Simulation summary

compound; symmetry; method; phonon contribution to the resistivity at 77 K from Ziman's formula with the r2SCAN functional and any spin-orbit coupling (SOC) correction [μΩ-cm]
BaIrSi; P4/nmm, No. 129; the Boltzmann equation for a metal (r2SCAN, scaled by Ziman's formula, with PBEsol's spin-orbit correction); 8.64